When Ta6V2Pd (space group Immm) (+1.5% strain along [010], no Poisson relaxation) is calculated with vdW-DF-C09, the near-Fermi-level density of states (DOS, window half-width ≈ 0.2 eV) is 0.926 states/eV per atom.

When RuGe (space group P6/mmm) (cell parameters taken from FeGe) is calculated with AM05, the near-Fermi-level density of states (DOS, window half-width ≈ 0.2 eV) is 1.269 states/eV per atom, the degree of spin polarisation around EF is -5.51 % and the largest local magnetic moment (spin contribution) is 0.257 μ_B.